Computed values

| compound | symmetry | functional | G [GPa] | tensile modulus [GPa] |
|---|---|---|---|---|
| rhombohedral Pr3Si2 | R-3 | DFT (PBEsol) | 12 | 34 |
| tetragonal Hg2In3AlSn2P8 | P-4 | r2SCAN+rVV10 | 35 | 90 |
| cubic LiTl8YCu6F24 | Pm-3 | r2SCAN meta-GGA | 25 | 65 |
| tetragonal La11Cr4ThN20 | P422 | r2SCAN meta-GGA | 70 | 180 |
| Y5Si3 | I4/mcm | DFT (PBEsol) | 41 | 102 |
| orthorhombic Mg(NH2)F | Pmm2 | r2SCAN meta-GGA | 12 | 31 |
| Ni3InN | Pm-3m | r2SCAN meta-GGA | 72 | 194 |
| trigonal Ba2GaNbO6 | P-3m1 | r2SCAN meta-GGA | 77 | 197 |
| orthorhombic ZnInAsTe | Pmn2_1 | r2SCAN+rVV10 | 26 | 69 |
| Heusler Pd2MnGe | Fm-3m | r2SCAN meta-GGA | 23 | 66 |
| monoclinic Se7S2 | C2 | r2SCAN+rVV10 | 10 | 27 |
| rhombohedral Eu2Co17 | R-3m | r2SCAN meta-GGA | 62 | 162 |
| Sc2Pd6Be | Fm-3m | r2SCAN meta-GGA | 48 | 132 |
| YNi4Sn | Cmmm | r2SCAN meta-GGA | 66 | 173 |
| orthorhombic RbKSc18Zr8O4 | Pmm2 | r2SCAN meta-GGA | 43 | 107 |
| rhombohedral Ti3Au2C2 | R-3m | r2SCAN meta-GGA | 78 | 203 |
| monoclinic MnAl7Nb8O31F | Pm | r2SCAN meta-GGA | 73 | 194 |
| hexagonal NaSnP | P6_3mc | r2SCAN meta-GGA | 22 | 53 |
| Pd3B | Pnma | r2SCAN meta-GGA | 56 | 154 |
| hexagonal ZnNb4S8 | P6_3mc | r2SCAN meta-GGA | 27 | 69 |
| hexagonal LiCu3 | P6_3/mmc | r2SCAN meta-GGA | 45 | 118 |
| hexagonal Ni2GeSb | P-6m2 | r2SCAN meta-GGA | 54 | 144 |
| monoclinic Mg2HgTe3 | Cc | r2SCAN+rVV10 | 13 | 35 |
| CuMo3S4 | P-1 | r2SCAN meta-GGA | 41 | 106 |